{"formula": "Ca2N2P2SnZr", "sg": "No. 10", "xc": "PBEsol", "remark": "doubtful: the cell and its end members may not have kept one structure", "Ca2ZrSnN4–Ca2ZrSnP4 mixing energy (P2/m endmembers as reference) [meV atom⁻¹]": 316.2}